DFT results

gaseous InBr3(SMe2), name: tribromo(dimethyl sulfide)indium
functional: ωB97X-D3(BJ)
largest ∠Br–In–S: 100 degrees